PdCu4Au2 [P-4m2] was studied in EAM (force field), where its enthalpy of mixing ΔH_mix from the P4/mmm end members PdAu₆ and PdCu₆ equals -76.34 meV per atom.